DFT results

monoclinic nickel tantalum oxide (Ni3Ta7O20) (space group P2/c, monoclinic) by r2SCAN => computed band gap 0.00 eV
HfSn2O6 (space group Cmmm) by HSE06 => computed band gap 3.39 eV
monoclinic cesium bromide (Cs18Br19) (space group P2/m, monoclinic) by HSE06 => computed band gap 3.21 eV
orthorhombic Ti2GeO6 (space group Pbcn, orthorhombic) by DD-r²SCANH with spin-orbit coupling => computed band gap 4.35 eV